Calculated properties

compound, case, method, remark, impurity–vacancy binding energy with a neighboring V_Mo (positive values mean attraction) [eV]
Au_Mo in a-Mo2C, mean over sites, RPBE on r2SCAN geometries, not checked against measurements; a learned potential made the glass; some hops differ from the host atom's; sites were chosen for an easy hop of the host's atom, 0.37